VW2Mo2 (space group R-3m) | DFT (r2SCAN) | V_zz at the Mo nucleus: -0.32 ×10²¹ V/m² | quadrupole asymmetry parameter for molybdenum: 0.00 | abs(C_Q) for Mo: 0.170 MHz | highest NQR transition frequency for Mo: 0.051 MHz